the formation of CHCHCHC* and adsorbed atomic carbon from CCHCHCHC* on ruthenium (0001) precovered with O at an areal density of 9.8 at./nm² (1.02 nm² surface supercell) was studied in rev-vdW-DF2 (remark: the barrier may be too low, as DFT didn't follow the whole path), where its TS bond distance of the cleaving C–C bond equals 2.42 Å, its magnitude of the TS imaginary frequency with the slab atoms held fixed equals 162 1/cm, its Q_ads^TS (Bader, net) equals -0.84 e and its ZPE difference between transition state and initial state equals -0.05 eV.